Q: What does rev-vdW-DF2 give for ReVS2Se2 (P-6m2)?
A: The mean atomic volume is 18.9 Å³/atom.

Task: estimate the PET-OMAD-S (machine-learned potential) result for Ti2NbCN2 (Amm2) (+1% biaxial strain in the (100) plane).
Answer: mean atomic volume 10.1 Å³/atom